The band of the rock of CH3 bonded to C (mixed with the rock of CH2 bonded to C and O; the highest in wavenumber of 3 such; one mode per cell) at the reacting site after the step O-H* + SiMe3(OEt) → O-SiMe2(OEt)* + CH4 on OH-terminated amorphous SiO2 (4.1 OH nm⁻²) (1.5 nm² cell) was studied in PBEsol (remark: not checked against measurements; one small patch, and a learned potential made the glass; the product may have lower forms; rough, from few k-points), where its IIR per cell (in-plane, x + y) equals 15 km/mol.